DFT results

crystal	space group	functional	remark	bulk modulus K [GPa]
AsIn<sub>4</sub>NPSb	No. 82	PET-OMat-S (machine-learned potential)	-	58
PtS<sub>5</sub>SeSn<sub>2</sub>	No. 156	r²SCAN+D3(BJ)	-	39
NiPdSi<sub>2</sub>	No. 8	PBEsol	-	165
AuLiTlY	No. 216	LDA	-	90
Ni<sub>2</sub>Ti	No. 227	SevenNet-0 (machine-learned potential)	-	170
Co<sub>2</sub>Pd<sub>3</sub>Pt<sub>3</sub>	No. 69	PBEsol	-	235
CsS<sub>2</sub>Sc	No. 164	PET-OMat-S+D3(BJ) (machine-learned potential)	-	49
Br<sub>3</sub>ClH<sub>2</sub>Sc<sub>2</sub>	No. 156	PET-MAD-S 1.6+D3(BJ) (machine-learned potential)	-	36
LiIrS2	P-3m1	PBEsol	-	80
CdHg3S3Te	R3m	PET-MAD-S 1.6 (machine-learned potential)	-	49
CMo<sub>2</sub>NTa<sub>2</sub>	No. 44	PBEsol	-	285
NbAgNi4	F-43m	optPBE-vdW	-	186
CuPt<sub>2</sub>Zr	No. 139	EAM (force field)	doubtful: it relaxed to a cell whose proportions differ from the given one's by over 8%	164
Cd5HgZn2Se8	P3m1	Stillinger-Weber (force field)	-	57
AgCo<sub>2</sub>CuO<sub>4</sub>	No. 187	PET-OMat-S (machine-learned potential)	-	158
Cd<sub>2</sub>Se<sub>3</sub>TeZn<sub>2</sub>	No. 6	PBEsol	-	53
BaGe<sub>3</sub>Mg<sub>4</sub>	No. 123	PET-OMAD-S (machine-learned potential)	-	46
C<sub>2</sub>KS<sub>2</sub>	No. 139	PET-MAD-S 1.6 (machine-learned potential)	-	13
Ba3Sr3P3ICl2	Cm	PBEsol	-	31
MoPt2Au	P4/mmm	EAM (force field)	-	190
CaGaPt	No. 194	SevenNet-l3i5 (machine-learned potential)	-	60
SrCaAuP	F-43m	N12	-	52
NbPd2	Immm	PBEsol	-	223
AuCs<sub>2</sub>I	No. 63	PBEsol	-	9
CuGaN<sub>2</sub>Ti<sub>4</sub>	No. 187	PBEsol	-	170
B<sub>2</sub>GaNSb<sub>2</sub>	No. 156	r2SCAN	-	104
GaLaOSe<sub>2</sub>	No. 57	PBEsol	-	76
Co<sub>4</sub>Rh	No. 87	PBEsol	-	234
Hf<sub>2</sub>SSe<sub>5</sub>V	No. 156	rVV10	-	38
BiCl<sub>6</sub>CsCu<sub>2</sub>	No. 148	SevenNet-0 (machine-learned potential)	-	13
BaMgPtGe2	I-4m2	PBEsol	-	71
Nb<sub>2</sub>Se<sub>3</sub>Te	No. 156	rVV10	-	44